the first intermediate in the aqueous cleavage of the B-O bond of B(OH)2-OPO(OH)2 (a cluster model of borophosphosilicate glass) by water (helped by H3PO4), 3 further explicit waters, etchant at 1 mol/L, associative path; at this point: adduct; B3LYP-D4/C-PCM; B–O distance to the leaving group: 1.467 Å
short-circuited Au(111)/Hf₀.₅Zr₀.₅O₂(001)/Au(111) capacitor with a polar Pca2_1 film, 8 cation planes thick, ordered alloy, fcc Au strained to fit the film, abrupt single-domain model, polarization counted from cubic fluorite; RPBE on r2SCAN+rVV10 geometries (remark: the same calculation in HSE06 missed its lab check; an electrode reconstructed); electron injection barrier at the electrode from which the polarization points away: 2.64 eV; φBn at the interface where P points from the film into the electrode: 2.59 eV; Schottky barrier for holes ΦBp (P away from the contact): 1.58 eV; hole SBH at the interface on the head side of the polarization vector: 1.63 eV